compound, symmetry, case, theory, remark, result
monoclinic Ir4Pd, "C2/m, monoclinic", -, DFT (PBE), -, DOS near EF (about ±0.2 eV) 1.167 states/eV per atom
tetragonal NiSi2, "I4/mcm, tetragonal", "(100) facet, 5.5 Å film", r2SCAN meta-GGA, -, DOS near EF (about ±0.2 eV) 0.278 states/eV per atom
orthorhombic Zr4CN, "Cmmm, orthorhombic", "(010) facet, 15.3 Å film", DFT (PBEsol), -, DOS near EF (about ±0.2 eV) 0.693 states/eV per atom
1T-TiSe2, "P-3m1, trigonal", "isolated sheet, 1 layer", rev-vdW-DF2, -, DOS near EF (about ±0.2 eV) 0.281 states/eV per atom
Ca, -, "(110) thin film, about 10 Å thick, with Sr for the outermost Ca", DFT (PBE), -, DOS near EF (about ±0.2 eV) 1.433 states/eV per atom
monoclinic W2MoN3, "Cm, monoclinic", -, DFT (PBE), -, "DOS near EF (about ±0.2 eV) 0.525 states/eV per atom; Hill shear modulus 159.5 GPa; E_Hill 417.0 GPa; ν_VRH 0.307; polycrystalline longitudinal elastic wave velocity vl 6.493 km/s; speed of sound (shear waves, polycrystal) 3.426 km/s"
tetragonal NaFeAs, "P4/nmm, tetragonal", -, DFT (PBE), doubtful, DOS near EF (about ±0.2 eV) 0.505 states/eV per atom
α-W, -, "(111) facet, 7.3 Å film", DFT (PBE), -, DOS near EF (about ±0.2 eV) 0.913 states/eV per atom
orthorhombic W3GeSi5, "Fmm2, orthorhombic", "(010) facet, 6.9 Å film", r2SCAN meta-GGA, -, DOS near EF (about ±0.2 eV) 0.622 states/eV per atom
orthorhombic ordered NbAs0.5P0.5, "Imm2, orthorhombic", "(010) facet, 5.1 Å film", r2SCAN meta-GGA, -, DOS near EF (about ±0.2 eV) 0.783 states/eV per atom
Ru, Fm-3m, "(111) surface, 19.8 Å film", DFT (PBEsol), -, DOS near EF (about ±0.2 eV) 1.222 states/eV per atom
Mn2CoPd, P4/mmm, "(110) surface, 8.3 Å film", DFT (PBEsol), -, DOS near EF (about ±0.2 eV) 0.974 states/eV per atom; spin polarisation in the vicinity of the Fermi level 25.54 %; largest atomic spin magnetic moment 3.683 μB
alpha-Tl, -, "(11-20) facet, 6.9 Å film", WC, doubtful, DOS near EF (about ±0.2 eV) 0.429 states/eV per atom
CaCuP, P63/mmc, -, rev-vdW-DF2, doubtful, DOS near EF (about ±0.2 eV) 0.081 states/eV per atom
trigonal Nb2CN, "P3m1, trigonal", "(11-20) facet, 9.9 Å film", vdW-DF-C09, -, DOS near EF (about ±0.2 eV) 0.575 states/eV per atom
hexagonal KMo2AgC2, "P-6m2, hexagonal", -, DFT (PBEsol), -, DOS near EF (about ±0.2 eV) 0.610 states/eV per atom; Hill shear modulus 48.92 GPa; E_Hill 128.1 GPa; elastic constant C11 184.1 GPa; elastic constant C12 77.24 GPa; elastic constant C13 67.97 GPa
tetragonal MnFe2Co, "P4mm, tetragonal", -, DFT (PBEsol), -, DOS near EF (about ±0.2 eV) 0.760 states/eV per atom; ⟨vF⟩ 2.371 10⁵ m/s; spin polarisation in the vicinity of the Fermi level 49.97 %; largest atomic spin magnetic moment 2.572 μB
cubic ScN, -, "(110) facet, 14.2 Å film", RPBE, -, DOS near EF (about ±0.2 eV) 0.047 states/eV per atom
orthorhombic MoVS4, "Pmma, orthorhombic", "isolated sheet, 1 layer", PBE+D3(BJ), -, DOS near EF (about ±0.2 eV) 0.536 states/eV per atom
hexagonal close-packed Li, -, "(0001) facet, 5.1 Å film", RPBE, -, DOS near EF (about ±0.2 eV) 0.520 states/eV per atom
tetragonal LaNi2As2, "I4/mmm, tetragonal", "(101) facet, 11.4 Å film", r2SCAN meta-GGA, -, DOS near EF (about ±0.2 eV) 0.701 states/eV per atom
monoclinic CoFe, "P21/m, monoclinic", "(010) facet, 8.0 Å film", DFT (PBE), -, DOS near EF (about ±0.2 eV) 0.938 states/eV per atom; spin polarisation in the vicinity of the Fermi level -69.17 %; largest atomic spin magnetic moment 2.814 μB
tetragonal MoGeSi, "I4mm, tetragonal", "(110) facet, 11.5 Å film", r2SCAN meta-GGA, -, DOS near EF (about ±0.2 eV) 0.449 states/eV per atom
orthorhombic ordered Hf0.5Ti0.5Si2, "F222, orthorhombic", "(110) facet, 4.3 Å film", DFT (PBE), -, DOS near EF (about ±0.2 eV) 0.494 states/eV per atom
WGeSi, Ibam, "(100) surface, 4.0 Å film", DFT (PBEsol), -, DOS near EF (about ±0.2 eV) 0.705 states/eV per atom
VReSi4, C2/m, -, r2SCAN meta-GGA, -, DOS near EF (about ±0.2 eV) 0.133 states/eV per atom
tetragonal LiTiO2, "I41/amd, tetragonal", "(001) facet, 4.2 Å film", DFT-LDA, -, DOS near EF (about ±0.2 eV) 0.320 states/eV per atom
PbSiGe2, R3m, "(11-20) surface, 6.3 Å film", DFT (PBEsol), -, DOS near EF (about ±0.2 eV) 0.438 states/eV per atom
trigonal Ti2C, "R-3m, rhombohedral", -, PW91, -, DOS near EF (about ±0.2 eV) 0.644 states/eV per atom; ⟨vF⟩ 2.838 10⁵ m/s
rhombohedral GeSiCSn, "R3m, rhombohedral", -, WC, -, DOS near EF (about ±0.2 eV) 0.039 states/eV per atom
orthorhombic PtPdGeSi, "Pmc21, orthorhombic", "(010) facet, 18.5 Å film", vdW-DF-cx, -, DOS near EF (about ±0.2 eV) 0.393 states/eV per atom
hexagonal RhCo, "P63/mmc, hexagonal", -, DFT (PBE), -, DOS near EF (about ±0.2 eV) 1.379 states/eV per atom; ⟨vF⟩ 2.903 10⁵ m/s; spin polarisation in the vicinity of the Fermi level -28.15 %; largest atomic spin magnetic moment 1.929 μB